Computed values

r2SCAN+rVV10 gives Si3Ge(110) [diamond structure (100)] on AgCl(100) a work of separation of 1.35 J/m², a shortest distance across of 2.15 Å and an interface dipole of -0.271 eV.
r2SCAN+rVV10 gives TiSi2(111) [Fddd] on hexagonal Si3N4(10-10), coincidence cell 2 (remark: this method failed a lab check: work of separation) a work of separation of 2.02 J/m².
r2SCAN+rVV10 gives NbGe2(10-11) on rhombohedral Al2O3(01-12), coincidence cell 4 a shortest distance across of 1.97 Å and an interface dipole of 0.741 eV.
r2SCAN+rVV10 predicts that TiTe2(0001) on ScAuSn(110) (remark: this method failed a lab check: work of separation) has a work of separation of 0.957 J/m².
dielectric-dependent PBE0 gives amorphous La0.7Al0.3O1.5 on 4H-SiC (remark: a learned potential made the glass) a calculated insulator gap of 5.51 eV.
r2SCAN+rVV10 gives YAlO3(001) on Ca2Si(011), coincidence cell 2 a work of separation of 1.29 J/m², a shortest distance across of 2.16 Å and an interface dipole of 0.131 eV.
r2SCAN+rVV10 with HSE06 band edges predicts that Ni(001) deposited on WO3(001) has an electron barrier of 0.251 eV.
r2SCAN+rVV10 gives P63/mmc Ta2GaC(0001) on P6/mmm BaAg5(0001) a work of separation of 2.97 J/m², a shortest distance across of 2.77 Å and a contact potential of 0.854 eV.
r2SCAN+rVV10 gives P-6m2 MoP(10-10) on I-4 ZnGa2S4(100) a shortest distance across of 2.07 Å and an interface dipole of -0.368 eV.
r2SCAN+rVV10 gives AgGaSe2(101) on CuInSe2(101) a work of separation of 1.09 J/m², a shortest distance across of 2.41 Å and an interface dipole of 0.0960 eV.
a dielectric-dependent hybrid+SOC predicts that YGa0.25Sc0.75O3/LaAl0.5Y0.5O3, pseudomorphic on SrTiO3(001) (remark: this method failed a lab check: barrier for electrons) has an electron barrier from the first layer into the second of -0.0798 eV.
r2SCAN+rVV10 with HSE06 band edges gives P212121 Ag2SiO3(011) on F-43m ScNiBi(110) a valence offset (film less substrate) of -1.87 eV and a conduction offset (film less substrate) of -0.0552 eV.
r2SCAN+rVV10 predicts that FeCo(110) on NiSi(001) has a work of separation of 3.72 J/m², a shortest distance across of 2.28 Å and a contact potential of 0.411 eV.
r2SCAN+rVV10 with HSE06 band edges predicts that the Nb(110)/NaF(100) interface, coincidence cell 2 (remark: this method failed a lab check: a barrier's change between two metals on one substrate) has an electron barrier of 3.16 eV and a hole barrier of 5.68 eV.
r2SCAN+rVV10 with HSE06 band edges predicts that I4/mmm Tb2O2Te(101) on Cmce P(010) (remark: 4f levels left out) has a valence offset (film less substrate) of 0.222 eV and a conduction offset (film less substrate) of 1.59 eV.
G0W0 from r2SCAN, before the exciton predicts that Ba2 S4 Ti1 (No. 62) has a calculated band gap by G0W0, before the exciton of 3.59 eV.